Computed values

compound	space group	system	functional	remark	isotropic hyperfine coupling A_iso of the ⁷³Ge nucleus [MHz]	anisotropic ⁷³Ge hyperfine coupling constant b (A∥ = a + 2b) [MHz]
diamond-cubic Ge	-	point defect Fe_i, at the measured lattice, charge +1, spin 3/2, about C3v symmetry, nucleus: Ge with 4 Ge at 2.43 to 2.49 Å and 1 Fe at 2.57 Å, 2.57 Å from the atom with the most spin	r²SCAN on HSE06 geometries	the isotropic part lacks core polarization	0.58	0.51
zincblende SiGe	F-43m, no. 216	point defect Co_Si, an ordered alloy, charge -2, spin 3/2, about Td symmetry, nucleus: Ge with 1 Co at 2.36 Å and 3 Si at 2.39 Å, 2.36 Å from the atom with the most spin, mean of 4 alike	PBEsol on HSE06 geometries	the isotropic part lacks core polarization	-8.27	-1.21
α-quartz GeO2	P3121	Y on Ge's site, charge 0, spin 1/2, about C1 symmetry, nucleus: Ge with 4 O at 1.70 to 1.77 Å, 4.03 Å from the atom with the most spin	DD-PBE0 on HSE06 geometries	a lower, rearranged state exists; the isotropic part lacks core polarization	0.85	-0.06